Simulation summary

Q: What does r2SCAN meta-GGA give for cubic InRhTb4 in F-43m, #216?
A: The colour CIELAB (L*) is 76, the colour CIELAB (a*) is -3, the colour CIELAB (b*) is -5 and the colour CIELAB (C*) is 6.